Calculated properties

Crystal & Case & Method & Remark & Gallium-71 quadrupolar coupling C_Q [MHz] & EFG asymmetry parameter η \\
\hline
non-crystalline Ga-Zn oxide of metal composition Ga:Zn = 5:1 & Ga atom (bonded to 4 O; 2.59 Å from the defect) at interstitial H (charge +1; as a hydroxyl; nearest metals Ga at 2.3 Å, Ga at 2.4 Å, Ga at 2.5 Å, Ga at 2.6 Å and Ga at 3.4 Å) & r2SCAN & such values missed their lab check; a learned potential made the glass; includes a lasting rearrangement of the glass & 23.1 & 0.65 \\